Simulation summary

* iridium molybdenum telluride (IrMo3Te5) (P31m, #157): r2SCAN+rVV10 density 7.62 g/cm³, energy above competing phases 359 meV/atom, cohesive energy 4.19 eV/atom, states at Fermi level 0.55 per eV per atom